Q: What does PET-OMat-S (machine-learned potential) give for Mo2VTiO6 [R3, rhombohedral] (under biaxial strain of +1.2% in the (0001) plane)?
A: The lowest optical phonon frequency at Γ (imaginary shown as negative) is 168.2 cm^-1.

Q: What does CHGNet 0.3.0 (machine-learned potential) give for WPt5 [P-62m] (at 4.5 GPa)?
A: The lowest optical phonon frequency at Γ (imaginary shown as negative) is 63.07 cm^-1.

Q: What does GGA-PBEsol give for Ge4SSeTe2 [R3m, rhombohedral]?
A: The lowest optical phonon frequency at Γ (imaginary shown as negative) is 37.73 cm^-1.

Task: estimate the SevenNet-0 (machine-learned potential) result for NiZnGe [Pmmm].
Answer: lowest optical phonon frequency at Γ (imaginary shown as negative) 47.97 cm^-1

Q: What does MACE-MPA-0 (machine-learned potential) give for HfSc2N3 [Immm, orthorhombic]?
A: The lowest optical phonon frequency at Γ (imaginary shown as negative) is 165.3 cm^-1.

Q: What does r²SCAN give for HfAl5 [Cmmm] (+2% uniaxial strain along [001])?
A: The lowest optical phonon frequency at Γ (imaginary shown as negative) is 161.7 cm^-1.

Q: What does r²SCAN give for BaCaN4 [C2] (-1% biaxial strain in the (001) plane)?
A: The lowest optical phonon frequency at Γ (imaginary shown as negative) is 123.1 cm^-1.

Q: What does r²SCAN give for CuBSSe [Cc, monoclinic]?
A: The lowest optical phonon frequency at Γ (imaginary shown as negative) is 89.62 cm^-1, the mean high-frequency relative permittivity is 8.358 and the mean long-wavelength refractive index is 2.891.

Task: estimate the GGA-PBEsol result for InCo2Ta [Fm-3m, cubic].
Answer: lowest optical phonon frequency at Γ (imaginary shown as negative) 158.7 cm^-1

Q: What does MACE-MPA-0+D3(BJ) (machine-learned potential) give for InMn2AgTe4 [I-42m, tetragonal] (under biaxial strain of -0.75% in the (001) plane)?
A: The lowest optical phonon frequency at Γ (imaginary shown as negative) is 35.21 cm^-1.

Q: What does HSE give for Al2SiTe [I-42d, tetragonal] (under +0.75% shear between [001] and [100])?
A: The lowest optical phonon frequency at Γ (imaginary shown as negative) is 80.11 cm^-1.

Task: estimate the r²SCAN result for MgCdO2 [P4/mmm, tetragonal] (remark: doubtful).
Answer: lowest optical phonon frequency at Γ (imaginary shown as negative) 132.5 cm^-1